{"formula": "bare Cu(111) vs. a-SiO2 (4.1 OH/nm²)", "case": "initial uptake of isopropoxodimethylaluminium after the inhibitor butanethiol (100 Pa; a full layer wherever it stays), partial pressure of the precursor: 10 Pa", "xc": "transition-state theory on r2SCAN+rVV10 (no better than guessing on published processes)", "remark": "this method missed its lab check on sticking probabilities; first steps on ideal surfaces, not a film's selectivity; one patch of a glass that a learned potential made; the reference surface relaxed to a lower form; the slab has a lower form; this approach missed its lab check on selectivity; uptake on Cu(111) is rough; uptake on SiO2 may be too high", "log10 of the uptake rate on Cu(111) over that on SiO2 (150 °C)": -37.8, "log10 of the uptake rate on Cu(111) over that on SiO2 (250 °C)": -31.7}